Simulation summary

Q: What does PBEsol ΔSCF on r2SCAN+rVV10 geometries give for a surface Zn atom (bonded to 4 O; 1.2 Å below the adsorbate-free surface's top heavy atom; one of 3 alike) beside reacted SiHCl3 (split into Cl2HSi (on O) and Cl (on Zn)) on (0001)-oriented wurtzite-phase ZnO, surface-hydroxylated to 5.6 bridging OH groups/nm² (areal coverage of 0.92 per square nanometer) (remark: its lab check passed, but had no case like this; the slab has an unscreened polarization field; the slab's own field lowers the top's lines by roughly 0.2 eV against the substrate's; other products may be lower)?
A: The Zn 2p3/2 core-level shift with respect to the substrate line is 0.45 eV.